When the v_Ge^{×} defect (site 3 of 3) in Ge3Si2 (#15) (supercell size: 50 atoms, chemical potential limit: Ge-rich) is calculated with DFT-PBEsol, the energy of formation is 3.03 eV.
We ran DFT-r2SCAN on In substituting for Al (site 1 of 3) in Y2IrPt3Al4 (P-4m2) (1 in 16) and found that its ΔE_sub is 1.01 eV.
When VNiGe (P21/m) is calculated with PET-OMat-S (machine-learned potential), the wavenumber of the lowest-lying optical phonon at the Brillouin zone centre (negative if imaginary) is 88.25 cm-1.
When the Co_Li defect in NaLiZnO2 (#12) (substitution level 1/6) is calculated with revM06, the calculated energy gap between occupied and unoccupied states is 2.041 eV, the M_tot per cell is 2 Bohr magnetons and the maximum atom-resolved spin moment is 2.358 Bohr magnetons.
When the Al_Ti^{×} defect (next to 1 Ag, 5 Al, 6 Cu and 4 Ti) in Ti4AgCu3Al4 (#38) (36-atom cell, chemical potentials of the pure elements) is calculated with r²SCAN+D3(BJ), the energy of formation is 0.76 eV.
When WMo3P6As2 (#8) is calculated with PET-OMAD-S (machine-learned potential), the B0 is 172 GPa.
We ran r²SCAN+rVV10+SOC on ScSe5 (#63) and found that its DOS within ~0.4 eV of EF is 0.345 states/eV per atom.
When the v_Fe^{×} defect in SrFeO2Cl (#12) (30-atom simulation cell) is calculated with DFT-HSE06 (remark: not the ground state), the calculated widest gap in the density of states around EF is 1.474 eV, the calculated energy gap between occupied and unoccupied states is 1.474 eV, the M_tot per cell is 22 Bohr magnetons and the maximum atom-resolved spin moment is 3.990 Bohr magnetons.
We ran DFT-HSE06 on a neutral Ba vacancy (10-fold site) in Ba2Cd2Sb3 (C2/m) (28-atom cell) and found that its calculated widest gap in the density of states around EF is 0.317 eV and its calculated energy gap between occupied and unoccupied states is 0.000 eV.
We ran DFT-HSE06 on the (0 0 1) Ba2TaO4 surface (#139) (film 13.3 angstroms in thickness) (remark: doubtful) and found that its electron work function is 2.64 eV.
When Ir substituting for Sr in SrSnO3 (Imma) (1 in 8) is calculated with DFT-PBEsol, the ΔE_sub is 10.70 eV.
When MgNi6As3P (P-6m2) is calculated with MACE-MPA-0 (machine-learned potential), the mean atomic volume is 13.1 Å3/atom.
We ran DFT-HSE06 on the (0 1 0) InGaTe3 surface (#9) (film 6.4 angstroms in thickness) and found that its mean NN distance is 2.631 angstrom, its distance between the top and bottom atomic planes of the slab is 5.289 angstrom and its minimum interatomic distance is 2.582 angstrom.
We ran PET-OMat-S (machine-learned potential) on Zn substituting for Ag (next to 8 Ag and 4 Sn) in Ag5Sn2 (P-1) (1 in 20) and found that its ΔE_sub is 0.11 eV.
When the La_i^{×} defect in La2Te5 (#63) (supercell size: 28 atoms, chemical potential limit: La-rich) is calculated with rMS-RPBEl (remark: doubtful: it includes the strain energy of another functional's geometry), the energy of formation is 1.91 eV.
We ran BLYP on the (11-20) FeCo2Ni surface (#160) (film 3.7 angstroms in thickness) (remark: doubtful: it includes the strain energy of another functional's geometry) and found that its surface energy γ is 2.07 J/m^2.
When the Ti_Ta defect in TaNbCAs (#186) (substitution level 1/8) is calculated with r²SCAN+SOC, the DOS within ~0.4 eV of EF is 0.312 states/eV per atom.
We ran GFN1-xTB (tight binding) on Ag16SiGe (#12) and found that its vt (polycrystal) is 1.353 km s⁻¹ and its θD^el is 173.2 K.
We ran HSEsol on the (100) surface of Pt4Si (P4/nmm) (7.9 Å film) (remark: doubtful: it includes the strain energy of another functional's geometry) and found that its surface energy γ is 2.02 J/m^2.
When the (1 0 1) SrRhGa surface (#129) (film 3.7 angstroms in thickness) is calculated with DFT (LDA) (remark: doubtful), the DOS within ~0.2 eV of EF is 0.524 states/eV per atom.
When Ru2PtNiAl4 (#99) is calculated with DFT (LDA), the DOS within ~0.2 eV of EF is 0.413 states/eV per atom.
We ran WC on monoclinic AlNbO4 (#12) (remark: doubtful: it includes the strain energy of another functional's geometry) and found that its enthalpy of formation is -2.92 eV per atom.
We ran DFT-r2SCAN on SrLaAuSTe2 (Cmcm) and found that its calculated lowest direct bandgap is 1.124 eV.
We ran DFT-PBEsol on the Ge_Si defect (next to 1 Ni, 1 Si and 7 Zr) in Zr3NiSi3 (#12) (Ge doping level: 8.33%) and found that its DOS within ~0.4 eV of EF is 0.496 states/eV per atom.
When the (0 1 0) MnP-type VS surface (film 7.9 angstroms in thickness) is calculated with DFT-r2SCAN, the mean NN distance is 2.256 angstrom, the distance between the top and bottom atomic planes of the slab is 6.781 angstrom and the minimum interatomic distance is 2.188 angstrom.
When cubic BAs (#216) is calculated with GW (G₀W₀@PBE), the calculated band gap Eg is 1.79 eV. When it is measured, the band gap is 1.82 eV (zincblende).
When B substituting for C (site 2 of 2) in Ti5C4N (R-3m) (1 in 16) is calculated with PET-MAD-S 1.6 (machine-learned potential), the ΔE_sub is 1.35 eV.
We ran MACE-MPA-0 (machine-learned potential) on Zr3TiAs4 (P3m1) and found that its B0 is 115 GPa.
When Ti3Ru (#225) is calculated with DFT-PBEsol, the B0 is 143 GPa.
We ran rSCAN on Ba3As2S8 (#164) and found that its calculated band gap Eg is 1.54 eV.
We ran DFT-PBEsol on the (1 0 0) Mg4LaIr2 surface (#136) (film 4.2 angstroms in thickness) and found that its DOS within ~0.2 eV of EF is 0.604 states/eV per atom.
We ran DFT (LDA) on the (0001) In2Te surface (#164) (film 22.1 angstroms in thickness) and found that its DOS within ~0.2 eV of EF is 0.282 states/eV per atom.